formula  system  method  alloy formation energy referenced to the corresponding Mo2S3Te and Mo2Se3Te sheets [meV per atom]
Mo2Se2STe  2D sheet  Stillinger-Weber (force field)  6.104